{"formula": "surface-fluorinated monoclinic HfO2(001) bearing 7.6 bridging fluorine atoms per square nanometer", "case": "surface Hf atom (bonded to 4 O and 2 F, and to F of the adsorbate; 0.9 Å below the adsorbate-free surface's top heavy atom) beside reacted HF (split into F (on Hf) and H (on O)), areal coverage of 0.95 per square nanometer", "xc": "HSE06 ΔSCF on r²SCAN+rVV10 geometries", "remark": "its lab check passed, but had no case like this; one of several forms of this termination; the surface is metastable, as it has a lower form; other products may be lower; less sure for a transition metal in a compound", "E_B(Hf 4f7/2) − E_B(substrate Hf 4f7/2) [eV]": 0.53}